Simulation summary

| crystal | space group | system | method | result |
|---|---|---|---|---|
| HfZrS2Se2 | P-3m1 | +2% equibiaxial strain in (0001), other strain components zero | PET-OMAD-S+D3(BJ) (machine-learned potential) | energy relative to the unstrained cell 7.654 meV/atom; mean in-plane stress, positive in tension 2.767 GPa |
| GdCuSb | P63/mmc | - | DFT (PBE) | largest spin moment on one atom 6.867 μB |